Crystal; Space group; Theory; ΔEf [eV per atom]
Au4PdSc; No. 12; DFT-r2SCAN; -0.51